DFT results

formula  space group  system  theory  remark  result
an intermediate of the gas-phase protolysis ScCp3 + N2H4 → Sc(NH2NH)Cp2 + CpH  -  singlet, whose only reacting bonds are the old H-N and the new Sc-N  ωB97X-D3(BJ)  -  Sc-C internuclear distance for the bond broken in going from reactants to products 4.56 Å; Sc–C Mayer BO (bond cleaved in the reaction) 0.02; H-N internuclear distance for the bond broken in going from reactants to products 1.03 Å; H–N Mayer BO (bond cleaved in the reaction) 0.87; d(Sc–N) for the bond formed by the reaction 2.19 Å; Sc-N Mayer bond order (bond formed by the reaction) 1.02
amorphous gallium zinc oxide with an atomic Ga:Zn ratio of 5:1  -  Ga atom (bonded to 4 O; to 5 O without the defect; 3.51 Å from the defect) at an O vacancy holding two H (charge 0; as two H on metals; the missing O was bonded to 3 Ga; nearest metals Ga at 1.7 Å, Ga at 1.9 Å, Ga at 2.0 Å, Ga at 3.2 Å and Zn at 3.2 Å)  HSE06 on r²SCAN geometries  such values missed their lab check; a learned potential made the glass; includes a lasting rearrangement of the glass  ⁷¹Ga quadrupole coupling C_Q (eQV_zz/h) 21.8 MHz
gallium arsenide (GaAs)  -  Te_As-V_Ga complex, charge 0, spin 1, about C3v symmetry, nucleus: As with 4 Ga at 2.45 to 2.48 Å, 4.12 Å from the atom with the most spin, mean of 6 alike  DD-PBE0 on HSE06 geometries  the ground state is unsure; probably depends on the cell's size  C_Q(⁷⁵As) 13.1 MHz; Voronoi spin population of the atom 0.044 electrons
aqueous cleavage of the Si-H bond of Si(OSiH3)3-H (a cluster model of silicon's native oxide) by HF with acetic acid  -  3 more waters included explicitly, 1 mol dm⁻³ etchant with its components already associated, proceeds associatively  ωB97M-V/SMD//B3LYP-D4  this method missed its lab check  reactant-complex free energy at 25 °C, referenced to the free reactants 30.8 kJ mol⁻¹
a-Al2O3/a-InGaZn4O7 stack  -  O atom (bonded to 3 Al at 1.73 to 2.00 Å; 2.4 Å from the defect's centre; 2.1 Å into the amorphous Al2O3 from the interface) at Zn on Al's site (charge -1; 0.2 Å into the amorphous InGaZn4O7 from the interface) in a stack  HSE06 ΔSCF  atoms' shifts narrowly missed their lab check; one small model of the interface  O 1s CLS vs. mean BE inside defect-free a-Al2O3 -1.18 eV
gaseous MoCl3(NCMe)2  -  name: bis(acetonitrile)trichloromolybdenum  B2GP-PLYP-D3(BJ)//ωB97X-D3(BJ)  not checked against measurements; a ground state's spin is unsure  anion vertical detachment energy (anion consists of loosely bound fragments) 3.02 eV
interstitial H near the interface of Si3N4 with GaN of either polarity  -  within GaN at 2.3 Å from interface 1, formed by its Ga face (0001) and Si3N4, bonding changes from 1 N at charge +1 to 2 Ga at charge -1  r2SCAN  one site in one model; the same calculation in HSE06 missed its lab check  (+1/-1) charge transition level above the VBM of GaN 2.21 eV
bare Al(111)  -  C atom (in C6O5W; bonded to W, and to 3 Al of the surface) of reacted W(CO)6 (split into C6O5W (on Al) and O (on Al)), coverage 0.91 per nm²  PBEsol ΔSCF on r²SCAN+rVV10 geometries  its lab check passed, but had no case like this; other products may be lower  C 1s binding energy (referenced to the Fermi level, calibrated to one measured line) 281.93 eV
a-InGaZnO (In:Ga:Zn = 3:1:1)  -  In atom (bonded to 5 O; 3.37 Å from the defect) at an O vacancy (charge +2; the missing O was bonded to 2 In and 1 Ga; nearest metals Ga at 1.7 Å, In at 2.1 Å, In at 2.3 Å, In at 3.2 Å and Ga at 3.3 Å)  LAK on r²SCAN geometries  such values missed their lab check, which had only other elements; a learned potential made the glass  ¹¹⁵In quadrupolar coupling constant C_Q -181 MHz
AlN(10-10) fully covered with Al–OH and N–H groups (one adsorbate per top-layer Al or N)  -  band of the C-H stretch of CH3 bonded to N (the highest in wavenumber of 3 such; one mode per cell) at the reacting site after the step O-H* + Hf(NMe2)4 → O-Hf(NMe2)3* + HNMe2, cell area 0.9 nm²  r²SCAN+rVV10  noisy force constants; the product may have lower forms  Cartesian force constant of the bonded pair projected onto the bond axis 29.1 eV/Å²
O vacancy with added 2 F near the interface of amorphous Al2O3 on SnO(001)  -  at a depth of 2.7 Å in the SnO from interface 1  HSE06+D3(BJ)  one site in one model; includes a wider rearrangement of the stack; a lower state of another sort isn't counted; its depth differs with its charge; not checked against measurements  energy change upon passivation, with atoms supplied by or released as F2 molecules and the Fermi energy at the center of the SnO bandgap (negative when exothermic) -6.93 eV; passivation reaction energy (negative if exothermic) from 2 HF, releasing H2 (Fermi level at mid-gap of SnO) -1.12 eV
surface reaction CH3OH(ads) → CH2OH(ads) + H(ads) on Cp-covered Ru(0001) (1.9 Cp nm⁻²)  -  surface cell area 1.59 nm²  optB88-vdW//rev-vdW-DF2  the same calculation in rev-vdW-DF2 missed its lab check on clean surfaces' barriers; any barrier to entering the layer is left out  apparent activation energy relative to the gas-phase reactant 0.18 eV
parallel bilayer of H-WTe2 on PtS2 in AbC BcB stacking  -  atomic planes listed from the bottom, A/B/C for anions, layers strained to share one in-plane unit cell  r²SCAN+rVV10  not checked against measurements  energy relative to AbC AbA stacking -16.98 meV per unit cell; vdW gap d_vdW (atomic plane to atomic plane) 3.253 Å; dipole potential step (upper vacuum relative to lower vacuum) 305.7 mV; interlayer shear frequency ω_S in the rigid-layer model 15.8 cm^-1; rigid-layer compressional mode frequency 26.8 cm^-1; areal density of electrons transferred from the bottom to the top layer -9.25 ×10¹² cm⁻²
pristine am-Al2O3 surface  -  surface O atom (bonded to 3 Al; 1.3 Å below the adsorbate-free surface's top heavy atom) beside intact adsorbed PH3, at a coverage of 0.90/nm²  r²SCAN ΔSCF on r²SCAN+rVV10 geometries  its lab check passed, but had no case like this; one small patch, and a learned potential made the glass  O 1s core-level binding energy (CLBE, from the surface's pre-adsorption vacuum level, aligned to one measured peak) 537.37 eV; XPS chemical shift of O 1s from the substrate component 0.50 eV; initial-state contribution to the substrate-referenced oxygen 1s binding-energy shift 0.51 eV; final-state term of ΔE_B(O 1s) relative to the substrate peak -0.01 eV
hydrogenated amorphous silicon, with 10% H (modelled as H12Si108)  -  reaction Si-Si + HCl → Si-Cl + H-Si of one molecule with one Si-Si bond, at one 2.41 Å bond picked as typical, with the attacked Si bonded to 4 Si, and the leaving Si to 4 Si at angles of 90°, 107° and 118° to the bond  transition-state theory on r²SCAN+rVV10  not checked against measurements; a learned potential made the glass; other bonds change too; the highest of 2 saddles; no tunnelling or back reaction  log10 of the pre-exponential factor in s⁻¹ at 25 °C, including the zero-point contribution 13.9; log10 rate coefficient (s⁻¹, molecule already at the bond, 400 °C) 12.0; log10 of the pre-exponential factor in s⁻¹ at 400 °C, including the zero-point contribution 13.5; log10 rate coefficient (s⁻¹, molecule already at the bond, 900 °C) 12.5; log10 of the pre-exponential factor in s⁻¹ at 900 °C, including the zero-point contribution 13.4
H-passivated Ge(111) surface with one H bonded to each top-layer Ge  -  gain peak (mostly the Ge-H stretch of GeH bonded to three Ge) in the infrared difference spectrum (after less before, reacting groups only, field normal to the surface, 20 cm-1 line width) of the step Ge-H* + MoO2Cl2 → Ge-MoO2Cl* + HCl, cell area 1.2 nm²  r²SCAN+rVV10  not checked against measurements; the product may have lower forms  height-matched single-line IR intensity gained per simulation cell 29 km/mol
hydroxylated hexagonal La2O3(0001), with 10.0 OH per nm²  -  band of the antisymmetric Si-C stretch of CH3 bonded to Si (mixed with the rock of CH3 bonded to Si; 2 modes per cell) at the reacting site after the step O-H* + SiMe3(NMe2) → O-SiMe3* + HNMe2, 1.2 nm² cell  PBEsol  such values missed their lab check in r2SCAN+rVV10; one of several forms of this termination; the product may have lower forms  ω_harm (intensity-weighted mean) 648 cm^-1
unsupported (110) thin film of I41/amd anatase TiO2 with a thickness of 12 metal-atom layers  -  HF adsorbed on both faces, 1 per 25 Å² on each  r²SCAN+rVV10  not checked against measurements  avg. cation Bader charge, cation layer no. 1 from surface, avg. of both faces 2.34 e; avg. cation Bader charge, cation layer no. 2 from surface, avg. of both faces 2.33 e; avg. cation Bader charge, cation layer no. 3 from surface, avg. of both faces 2.36 e; avg. cation Bader charge, cation layer no. 4 from surface, avg. of both faces 2.35 e; avg. cation Bader charge, cation layer no. 5 from surface, avg. of both faces 2.36 e; avg. cation Bader charge, cation layer no. 6 from surface, avg. of both faces 2.36 e
C diffusing outward at the Ti(0001) surface  -  from the preferred subsurface site in the top 2.15 Å to the preferred adsorption site, at 1.9 C atoms per nm²  BEEF-vdW on rescaled rev-vdW-DF2 geometries  the same calculation in rev-vdW-DF2 missed its lab check; magnetic, but relaxed without spin  overall barrier height excluding zero-point energy 0.87 eV
gas-phase oxygen atom transfer reaction RuCl2(CO)2 + N2O → RuOCl2(CO)2 + N2  -  -  ωB97X-D3(BJ)  -  first reactant's Hirshfeld charge on ruthenium 0.47 e; separation between the N and O atoms of the second reactant's reacting bond 1.18 Å; Mayer bond order of the reacting N-O bond in the second reactant 1.74; Hirshfeld charge of the reacting N atom in the second reactant 0.22 e
Mo(acac)3 adsorbed on Mo(110) precovered with 3.4 C2H5 per nm²  -  1.75 nm² cell, acac: acetylacetonate  RPBE//rev-vdW-DF2  the same calculation in rev-vdW-DF2 missed its lab check on clean surfaces  adsorption energy E_ads (negative = bound) 2.16 eV; change in adsorption energy relative to the clean surface (positive = weaker binding) 4.15 eV
the gas-phase dissociative ionization e⁻ + Ti(C5Me5)H3 → Ti(C5Me5)H2⁺ + H + 2 e⁻  -  -  B2GP-PLYP-D3(BJ)//ωB97X-D3(BJ)  not checked against measurements  thermodynamic threshold (T = 0 K) 8.80 eV
polar orthorhombic (Pca21) HfO2 with Y on 12.5% of the cation sites and compensating vacancies on 3.12% of the O sites  -  (001) film at 0% biaxial strain, one quasi-random Hf28Y4O62 cell, uniform polarization reversal with oxygen crossing the cation planes, through Pbcm  PBEsol  not checked against measurements  barrier height for polarization switching 178.5 meV per formula unit; reaction energy of polarization switching, E_final − E_initial, without dopant rearrangement 20.6 meV per formula unit; ferroelectric polarization P_s along c, half of the total reversal 2P_s 69.7 μC/cm²
titanium disilicide (TiSi2)  Cmcm  V_Ti–B complex, B surrounded by 3 Si and 3 Ti, Si shifted off lattice sites, counting vacancy formation, B delivered from B2H6 with H2 evolved, removed Ti relative to pure Ti  PBEsol on rescaled r²SCAN geometries  not checked against measurements  solution energy E_sol excluding zero-point energy 4.30 eV; solution energy with zero-point vibrational energy (ZPVE) evaluated at the r2SCAN level 3.96 eV